DFT results

Task: estimate the HISS result for a Si dangling bond (backed by two Si and one O) with added O near the interface of Al2O3 on Si(001) (0.6 Å from the bottom Al2O3/Si(001) interface (interface 2), on the Si side) (remark: one site in one model; the site was built around H, so may be tight; a lower structure may be missing; the passivant also bonds to other atoms; not checked against measurements).
Answer: passivation reaction energy (negative if exothermic) exchanging atoms with O2 molecules (Fermi level at mid-gap of Si) -5.08 eV and passivation reaction energy (negative if exothermic) from H2O, releasing H2 (Fermi level at mid-gap of Si) -2.32 eV